Calculated properties

Compound & Space group & System & Functional & Result \\
\hline
La$_{3}$Ru$_{2}$Ga$_{2}$ intermetallic & P2$_{1}$/m & 99Ru Mössbauer effect & r2SCAN meta-GGA & mean IS (vs. metallic Ru) -0.15 mm/s \\
Rh$_{7}$Al intermetallic & Fm$\bar{3}$m & - & r2SCAN meta-GGA & bulk modulus B$_{0}$ 264 GPa \\
ZrAu$_{2}$Zn$_{2}$ intermetallic & Cmcm & - & r2SCAN meta-GGA & interband ε$_{2}$ at 0.5 eV 36; interband ε$_{2}$ at 0.75 eV 42; interband ε$_{2}$ at 1 eV 42; interband ε$_{2}$ at 1.25 eV 31; interband ε$_{2}$ at 1.5 eV 25; interband ε$_{2}$ at 2 eV 20 \\
NaPr2RuO6 & P21/c & - & r2SCAN meta-GGA & mean Bader effective charge Q$_{B}$ of Na 0.86 e; mean Bader effective charge Q$_{B}$ of Pr 2.23 e; mean Bader effective charge Q$_{B}$ of Ru 2.09 e; mean Bader effective charge Q$_{B}$ of O -1.24 e \\
cobalt hafnium bromide (CoHf$_{6}$Br$_{15}$) & Im$\bar{3}$m & - & r2SCAN+rVV10 & m$_{e}$* 1.20 m_0 \\
calcium copper indium nitride (Ca$_{8}$Cu$_{3}$In$_{4}$N$_{5}$) & Immm & - & r2SCAN meta-GGA & CIE 1976 lightness 74; a* coordinate in CIELAB color space 2; b* coordinate in CIELAB colour space -1; chroma C* 2 \\
Sr2Ca6Mn7TiO24 & P1 & - & r2SCAN+U & V$_{zz}$(Ti) -0.49 ×10²¹ V/m²; Ti quadrupolar asymmetry parameter η$_{Q}$ 0.86; modulus of the titanium nuclear quadrupole coupling e²Qq/h 2.91 MHz; highest-frequency Ti NQR line 0.574 MHz \\
Ni$_{3}$IrGa intermetallic & P2$_{1}$/c & - & r2SCAN meta-GGA & unsigned on-site spin magnetic moment (Ir, w/ SOC) 0.39 μ_B; net spin moment with SOC 1.65 μB per formula unit \\
cobalt manganese titanium sulfide (CoMn$_{2}$Ti$_{2}$S$_{8}$) & C2/m & - & r2SCAN + spin-orbit coupling & spin contribution to the magnetization 0.46 T \\
copper nickel bromide (CuNi$_{5}$Br$_{12}$) & C2/m & - & r2SCAN+U+rVV10 & net magnetization 0.027 T \\
Ni3 Se2 Te4 & C2/m & - & r2SCAN meta-GGA & mean Bader effective charge Q$_{B}$ of Ni 0.22 e; mean Bader effective charge Q$_{B}$ of Te 0.07 e; mean Bader effective charge Q$_{B}$ of Se -0.47 e \\
cesium mercury chromium bromide (CsHgCrBr$_{6}$) & P312 & - & r2SCAN+U+rVV10 & density of states effective mass for electrons 12 m_0; effective density of states in the conduction band at 300 K 9.9e+20 cm^-3; splitting between the lowest CB and the next like-spin CB 0.01 eV; effective mass of a hole (m*$_{h}$) 8.5 m_0; density of states effective mass of holes 13 m_0; effective valence band density of states (300 K) 1.2e+21 cm^-3 \\
potassium sodium silver bromide (KNaAgBr$_{3}$) & P2$_{1}$/m & - & r2SCAN + spin-orbit coupling & r²SCAN energy gap with spin-orbit interaction 2.73 eV \\
cesium cerium sulfide (CsCeS$_{3}$) & C2/m & - & r2SCAN+rVV10 & E$_{hull}$ 84 meV per atom; cohesive energy (E$_{coh}$) 4.55 eV per atom; theoretical density 4.08 g cm⁻³ \\
Gd4 S12 Si3 & P2$_{1}$/c & - & r2SCAN shifted to the HSE06 gap & zero-frequency electronic refractive index 2.29; optical permittivity ε$_{opt}$ 5.25; n at 589 nm 2.38; birefringence Δn at long wavelengths 0.026; birefringence Δn at 589 nm 0.032; Abbe number 19 \\
Y$_{2}$Zn$_{2}$In intermetallic & P4/mbm & - & r2SCAN meta-GGA & G-modulus 34.3 GPa; elastic modulus 88.4 GPa; transverse contraction ratio 0.29; theoretical density 6.20 g cm⁻³; bulk modulus B 70.0 GPa; universal anisotropy index (5G_V/G$_{R}$ + K$_{V}$/K$_{R}$ − 6) 3.0 \\